Calculated properties

At the r²SCAN+U shifted to the HSE06 gap level, FeNi2Na2O6 (space group C2/m, no. 12) shows an index of refraction at 589 nm for light polarized 11° from the c-axis of 2.05, a n(589 nm) at 32° from the a axis of 2.55 and an index of refraction for b-polarized light (589 nm) of 2.89.